Calculations on cubic CrZn (Fd-3m) with r2SCAN meta-GGA yield a magnetic moment of 0.00 μB/atom.